Simulation summary

fluorinated (001)-oriented m-HfO$_2$ slab with 7.6 bridge-bonded F atoms per nm², C atom (in C3H9Si; bonded to 3 H and Si; C-Si 1.87 Å) of reacted SiMe3Cl (split into C3H9Si (on O) and Cl (on Hf)), coverage 0.95 × 10¹⁴ cm⁻² by PBEsol ΔSCF on r2SCAN+rVV10 geometries (remark: not checked against measurements; one of several forms of this termination; the surface is metastable, as it has a lower form; other products may be lower) → C 1s CLS (ref.: C bonded to 3 H and 1 Si in gas-phase TMSCl) -0.54 eV
amorphous Al$_2$O$_3$ film surface with an areal OH density of 7.2/nm², reaction O-[C3H9Si]* + MoO2Cl2 → O-MoO2Cl* + [C3H9Si]Cl at a full inhibitor layer of hexamethyldisilazane (bound by SiMe3(NHSiMe3) + H* → SiC3H9* + SiC3H11N; 2.7 per nm²), less one molecule per cell,, 1.11 nm² supercell, gas pressure 10 Pa by transition-state theory on rev-vdW-DF2//r2SCAN+rVV10 (remark: not checked against measurements; one patch of a glass that a learned potential made; the slab has a lower form; with estimated vibrations) → lg(r$_{net}$ / s⁻¹) per site, competing pathways excluded, T = 250 °C -5.3, lg(r$_{net}$ / s⁻¹) per site, competing pathways excluded, T = 400 °C -4.5, lg(r$_{net}$ / s⁻¹) per site, competing pathways excluded, T = 550 °C -4.0